Calculations on one H2 molecule in GeSe2 with an amorphous structure (solute at rest in its lowest-energy site in one amorphous cell, centred 3.56 Å from the nearest atom of the solute-free host, minimum solute–host separation r(H–Se) = 3.33 Å) with r²SCAN+rVV10 (remark: a learned potential made the glass) yield a largest harmonic wavenumber of the guest species with the host immobilized of 4330 1/cm, a harmonic vibrational frequency of the guest's 2nd highest mode with the glass atoms frozen of 230 1/cm, an ω_harm of the guest (3rd highest mode, fixed host) of 150 1/cm, a 4th highest harmonic eigenfrequency of the guest with the glass immobilised of 140 1/cm and a 5th highest harmonic eigenfrequency of the guest with the glass immobilised of 120 1/cm. With r²SCAN+rVV10, we obtain for one triplet O2 molecule in HfAl2O5 with an amorphous structure (at one cell's bottleneck, in a ring of 6 Al, 1 Hf and 7 O atoms, centred 1.85 Å from the nearest atom of the undisturbed glass, closest contact O to O 2.13 Å, at the transition state) (remark: a learned potential made the glass; bonds of the glass change; the search can miss sites where the gas takes an electron or reacts; for the intact gas, which may also react with the glass; the gas is partly an ion, which semilocal DFT favours; some of the gas's spin passes to the glass; one of the path's saddles is unconfirmed, so the barrier may be too low; a lower path may be missing) a largest harmonic wavenumber of the guest species with the host immobilized of 1170 1/cm, a harmonic vibrational frequency of the guest's 2nd highest mode with the glass atoms frozen of 450 1/cm, an ω_harm of the guest (3rd highest mode, fixed host) of 330 1/cm, a 4th highest harmonic eigenfrequency of the guest with the glass immobilised of 270 1/cm and a 5th highest harmonic eigenfrequency of the guest with the glass immobilised of 230 1/cm.